DFT results

HSE06 hybrid DFT run on monoclinic zirconium dioxide [P2₁/c, #14], vacancy-germanium pair (V_O–Ge_Zr), charge +1, spin 1/2, on the O site with 3 Zr at a mean 2.09 Å, about C1 symmetry, nucleus: Zr with 7 O at 2.06 to 2.28 Å, 3.72 Å from the atom with the most spin (remark: this charge is never the stable one) finished: quadrupole coupling eQVzz/h of ⁹¹Zr = -20.8 MHz, field-gradient asymmetry η = 0.30, net spin on the atom (in its Voronoi cell) = 0.004 electrons, net s spin on the atom (in its PAW sphere) = 0.001 electrons, net d spin on the atom (in its PAW sphere) = 0.003 electrons